LuSc2N3 (P-3m1), (10-10) facet, 5.6-Å-thick slab / DFT (PBEsol) / avg. NN distance rNN: 2.012 angstrom / extent of the slab's atomic coordinates along the surface normal: 4.153 angstrom / shortest interatomic distance d_min: 1.972 angstrom
ordered Ti0.5Zr0.5S2 (P-3m1) / r2SCAN+D3(BJ) / lattice parameter along the a axis: 3.548 angstrom / lattice constant c: 22.99 angstrom
B27 titanium monosilicide, (100) facet, 6.4-Å-thick slab / DFT (PBEsol) / density of states within about 0.2 eV of the Fermi energy: 0.529 states/eV per atom
CSi3 (P-4m2), Co substituting for Si (next to 4 Si), 1 in 24 / DFT (PBE) / density of states within about 0.4 eV of the Fermi energy: 0.223 states/eV per atom
CsYHgSe3 (Cmcm) / DFT (r2SCAN) / hole effective mass (harmonic mean over directions): 0.492 m_e
Cd2AsP3 (C2), Ag substituting for Cd, 1 in 8 / DFT (PBEsol) / lattice parameter along the a axis: 8.945 angstrom / unit cell dimension b: 7.617 angstrom / lattice constant c: 4.473 angstrom / average nearest-neighbor distance at the 4-coordinate dopant site: 2.547 angstrom / atomic volume change ΔΩ/Ω0: -1.009 %
Sb2SSeI2 (P21/m), titanium-for-antimony substitution (TiSb) (3-fold site), 1 out of 8 / r2SCAN+rVV10 / net spin magnetic moment per cell: 1 Bohr magnetons / maximum spin magnetic moment on a single atom: 0.828 Bohr magnetons
MnP-type NiSi (Pnma), (001) surface, 11.0 Å film / DFT (PBE) (remark: doubtful: it includes the strain energy of another functional's geometry) / surface energy per unit area: 1.9 J m⁻²
HfSnS2Se2 (P3m1), gallium-for-tin substitution (GaSn), 1 out of 4 / DFT-LDA (remark: doubtful: it includes the strain energy of another functional's geometry) / substitution energy E_sub: 0.2 eV
Ru2CoCu (Pmmm), (110) facet, 4.2-Å-thick slab / DFT (PBEsol) (remark: doubtful) / avg. NN distance rNN: 2.436 angstrom / extent of the slab's atomic coordinates along the surface normal: 2.257 angstrom / shortest interatomic distance d_min: 2.353 angstrom
ScZnInO4 (R3m) / DFT (PBEsol) / lowest optical-branch frequency at the BZ center (negative for an imaginary mode): 78.85 cm-1 / average electronic part of the relative permittivity: 4.652
Co2NiSi6 (P-3m1), In substituting for Si (next to 1 Co and 3 Ni), 1 in 24 / SevenNet-0 (machine-learned potential) / substitution energy E_sub: 0.9 eV
Zn6P3BrCl2 (P31m) / PET-OMat-S+D3(BJ) (machine-learned potential) (remark: doubtful: the cell is unstable against strain in DFT) / G_Hill: 12.67 GPa / Hill-averaged Young's modulus: 34.13 GPa / Poisson's ratio (Hill): 0.347
LuTiSi (P4/nmm) / DFT (PBE) / density of states within about 0.4 eV of the Fermi energy: 0.923 states/eV per atom
Na2Cd3Se3S (R3m) / DFT (PBEsol) / E_form: -0.7 eV/atom
Na3ClI2 (P-3m1) / hybrid DFT (HSE06) / theoretical lowest direct bandgap: 4.335 eV
Li6AgZn (R-3m) / DFT (PBE) / density of states within about 0.2 eV of the Fermi energy: 0.439 states/eV per atom
SiC (Imm2), neutral Cu interstitial, 30-atom cell / GFN1-xTB (tight binding) / theoretical widest gap in the density of states around EF: 0.300 eV / theoretical HOMO-LUMO gap: 0.000 eV; vs experimental value: undoped SiC (α, P63mc): band gap = 3.03 eV
BaSrTiO4 (I4mm), (100) facet, 3.9-Å-thick slab / DFT (PBEsol) / ionization potential: 4.1 eV
In2PAs (P-4m2) / DFT (r2SCAN) / theoretical widest gap in the density of states around EF: 0.526 eV / theoretical HOMO-LUMO gap: 0.526 eV
HfTaC2 (R-3m) / DFT (PBEsol) / lattice parameter along the a axis: 3.190 angstrom / lattice constant c: 15.70 angstrom / D_calc: 13.81 g cm⁻³ / avg. NN distance rNN: 2.245 angstrom / shortest interatomic distance d_min: 2.230 angstrom; vs experimental value: Ta0.5Hf0.5C (alloy, rock salt, Fm-3m): density = 13.6 g/cm³ (X-ray diffraction)
spinel cadmium indate (Fd-3m) / DFT (PBEsol) (remark: doubtful) / average electronic part of the relative permittivity: 5.073 / long-wavelength refractive index n∞ averaged over polarisation directions: 2.252
Si2GeN4 (P21/m), neutral silicon vacancy (VSi) (site 2 of 2), 42-atom host supercell, chemical potentials taken from the elemental phases / DFT (PBEsol) / E_f: 11.9 eV
Al6P5N (P31m), neutral aluminum vacancy (VAl) (site 1 of 3), 36-atom host supercell, chemical potentials taken from the elemental phases / DFT (PBEsol) (remark: doubtful: it includes the strain energy of another functional's geometry) / E_f: 4.6 eV